Calculated properties

compound  symmetry  system  theory  remark  result
bixbyite In2O3  -  C replacing O paired with Mg replacing In (CO–MgIn)  DFT-HSE06  C_O–Mg_In(+3) has rearranged away from the named sites; the host may rearrange around C_O(+4)  binding energy (positive if they attract) (C_O(+4) + Mg_In(-1) → C_O–Mg_In(+3)) 2.26 eV
wurtzite AlN  P63mc  Y on Al's site next to Zn on Al's site  DFT-r2SCAN  -  binding energy (positive if they attract) (Y_Al(0) + Zn_Al(+1) → Y_Al–Zn_Al(+1)) 0.23 eV; binding energy (positive if they attract) (Y_Al(0) + Zn_Al(0) → Y_Al–Zn_Al(0)) 0.25 eV; binding energy (positive if they attract) (Y_Al(0) + Zn_Al(-1) → Y_Al–Zn_Al(-1)) 0.05 eV
CuAu-type In0.5Ga0.5As  -  Be replacing Ga paired with Sn replacing In (BeGa–SnIn), ordered alloy  DFT-r2SCAN  Be_Ga–Sn_In(0) can rearrange into a lower defect  binding energy (positive if they attract) (Be_Ga(-1) + Sn_In(+1) → Be_Ga–Sn_In(0)) 0.26 eV
GaN  -  B replacing Ga paired with a vacant Ga site (BGa–VGa)  DFT-HSE06  B_Ga–v_Ga can rearrange into a lower defect  binding energy (positive if they attract) (B_Ga(0) + v_Ga(+1) → B_Ga–v_Ga(+1)) 0.49 eV; binding energy (positive if they attract) (B_Ga(0) + v_Ga(0) → B_Ga–v_Ga(0)) 0.46 eV; binding energy (positive if they attract) (B_Ga(0) + v_Ga(-1) → B_Ga–v_Ga(-1)) 0.49 eV; binding energy (positive if they attract) (B_Ga(0) + v_Ga(-2) → B_Ga–v_Ga(-2)) 0.48 eV; binding energy (positive if they attract) (B_Ga(0) + v_Ga(-3) → B_Ga–v_Ga(-3)) 0.40 eV